Calculated properties

| formula | system | method | remark | VBM depth below vacuum [eV] |
|---|---|---|---|---|
| Pt₂SSe₃ | sheet | r2SCAN | doubtful | 5.9 |
| WO₂ | sheet | LDA | - | 6.6 |
| BN | sheet | PBE0@PBE | - | 7.0 |
| W₂S₃Se | sheet, using the Ti₂S₃Se cell parameters | PBEsol+SOC | doubtful | 5.2 |
| Sb2SeTe2 | sheet, +1.5% biaxial strain in its plane | PBE+D3 | doubtful | 5.6 |
| SnGeSb₄Te₈ | sheet, in-plane uniaxial ε = +1.6%, ⊥ shortest lattice translation, other dimensions kept constant | PBE | doubtful: the k-points may have missed a band edge, or a crossing of bands | 5.1 |
| InSbTe₃ | sheet, biaxially strained in plane by +1.6% | PBE+D3(BJ) | doubtful | 5.3 |
| Hf4SnPtS12 | sheet | PBEsol | - | 6.3 |
| Mo₂ZrO₈ | sheet, biaxially strained in plane by +0.5% | PBE+D2 | - | 8.8 |
| WS₂ | sheet, biaxially strained in plane by +2% | PBEsol | - | 5.7 |
| Mo₂S₃Se | sheet, biaxially strained in plane by +1% | PBEsol | doubtful | 5.6 |
| InBi₂SbTe₆ | sheet, biaxially strained in plane by +1% | PW91 | doubtful | 5.4 |
| ReNbS₄ | sheet, biaxially strained in plane by +1.6% | PBEsol | - | 5.7 |
| GeSb2S4 | sheet | LDA | doubtful | 5.9 |
| PbSe | sheet | r2SCAN | - | 4.6 |
| MoCrO₆ | sheet | PBEsol | doubtful | 8.7 |
| MoSSe | sheet | PBE | doubtful | 6.0 |
| BiScSb₂Te₆ | sheet, biaxially strained in plane by +0.5% | HSE06 | doubtful | 5.1 |
| Hf3S5Te | sheet | BLYP | - | 5.6 |
| InGaTe2 | sheet | PBEsol | doubtful | 5.4 |
| Ga₂SeS | sheet | WC | doubtful | 5.4 |
| TiS₂ | sheet, using the SnS₂ cell parameters | rev-vdW-DF2 | - | 6.6 |
| GeSe₂ | sheet, biaxially strained in plane by +3.2% | PBE | - | 5.9 |
| Sn₂HfS₄Se₂ | sheet, biaxially strained in plane by -1.2% | PBEsol | doubtful | 6.3 |
| GaInSeTe | sheet, biaxially strained in plane by +1.2% | PBEsol | doubtful | 5.1 |
| In3GaTe2Se2 | sheet, +1% uniaxial strain in its plane, at right angles to a shortest lattice vector | SCAN | doubtful | 5.8 |
| Pt₄SeS₇ | sheet | r2SCAN | doubtful | 6.6 |
| SnGeTe2 | sheet | PBE | doubtful | 3.8 |
| GeSSe | sheet | PBE | doubtful | 6.1 |
| Ge₂SSe | sheet, biaxially strained in plane by +1% | PBE | - | 4.9 |
| GaS | sheet, biaxially strained in plane by +1.5% | LDA | - | 6.4 |
| MgBi2Se4 | sheet | PBE | - | 4.9 |